First-principles data

When Al2As3In [Cc, monoclinic] is calculated with r²SCAN, the hole conductivity effective mass (directional harmonic mean) is 0.218 m0.
When CsO4OsRb [I-4, tetragonal] is calculated with DFT-LDA (remark: doubtful), the hole conductivity effective mass (directional harmonic mean) is 9.181 m0.
When a two-dimensional crystal of Cl2O2W [Cc, monoclinic] (1-layer) is calculated with HSE12s (remark: doubtful), the hole conductivity effective mass (directional harmonic mean) is 1.549 m0.
When C2FKO6Pb2 [P6_3/mmc, hexagonal] is calculated with r2SCAN+rVV10, the hole conductivity effective mass (directional harmonic mean) is 0.882 m0.
We ran PBEsol+D3(BJ) on GeMg2N4Si [Pmn2_1, orthorhombic] (remark: doubtful) and found that its hole conductivity effective mass (directional harmonic mean) is 1.302 m0.
When LiBaSr3B3N6 [R-3m] is calculated with r²SCAN, the hole conductivity effective mass (directional harmonic mean) is 0.790 m0.
We ran r2SCAN+D4 on a two-dimensional crystal of AsCuF5 [C2/c, monoclinic] (1-layer) (remark: not the ground state) and found that its hole conductivity effective mass (directional harmonic mean) is 1.461 m0 and its maximum spin magnetic moment on a single atom is 0.783 μB.
When CdHg8MgSe8Te2 [C2, monoclinic] is calculated with SOGGA11, the hole conductivity effective mass (directional harmonic mean) is 0.151 m0 and the ΔE_mix vs. Imm2 Hg4CdSe4Te and Imm2 Hg4MgSe4Te is 0.093 meV per atom.